First-principles data

1. Ga4Al3As7 in Cm, no. 8, neutral vacancy on the As sublattice (site 4 of 7), 28-atom cell: DFT-LDA mean outward relaxation of the nearest neighbours around the defect -0.233 Å, max. displacement of host atoms 0.909 Å
2. Al2CO in P-6m2, no. 187, neutral vacancy on the O sublattice, 32-atom cell: r2SCAN meta-GGA mean outward relaxation of the nearest neighbours around the defect -0.032 Å, max. displacement of host atoms 0.060 Å
3. LiC in Immm, no. 71, neutral vacancy on the Li sublattice, under -1% of biaxial strain in the (001) plane, 64-atom cell: GGA-PBE mean outward relaxation of the nearest neighbours around the defect 0.104 Å, max. displacement of host atoms 0.260 Å
4. ordered MoSSe0.5Te0.5 in P3m1, no. 156, neutral vacancy on the Mo sublattice (next to 3 S and 3 Te), 24-atom cell: PBE+D3(BJ) mean outward relaxation of the nearest neighbours around the defect -0.069 Å, max. displacement of host atoms 0.154 Å